{"formula": "Pb3C2Ge", "sg": "P6_3mc", "xc": "DFT (LDA)", "density of electronic states g(E) within roughly 0.4 eV on either side of the Fermi level [states/eV per atom]": 0.293}
{"formula": "Bh CoPt", "sg": "P-6m2", "case": "at the lattice parameters of CoAg", "measured": "unstrained CoPt (P4/mmm): band gap = 0 eV (metallic, no gap)", "xc": "LAK", "calculated electronic band gap [eV]": 0.00}